aq. reaction producing SiCl(OH)2(SiH3) + SiH3Cl from Cl2 + Si(OH)2(SiH3)2, pure water as a continuum only, non-dissociated solutes at 1 mol/L / ωB97M-V/C-PCM//B3LYP-D4 (remark: checked against only a few measurements) / Δ_rG(25 °C) -393.9 kJ/mol
aqueous [SiH2(OH)(BH3)]⁻ → [SiH2(OH)(OBH3)]⁻ conversion by HOCl with release of HCl, pure water as a continuum only, non-dissociated solutes at 1 mol/L / r2SCAN-D4/SMD//B3LYP-D4 (remark: checked against only a few measurements; continuum solvation is poor at so high a charge) / Δ_rG(25 °C) -386.9 kJ/mol